HSE06 (relaxed in HSE06) gives interstitial H in amorphous In-Y oxide (In:Y = 5:1) (mean over sites) (remark: a learned potential made the glass; probably too shallow; leaves out levels buried in the valence band, so may be too shallow) a filled Kohn-Sham level of H relative to the conduction band minimum (charge -1) of -1.96 eV.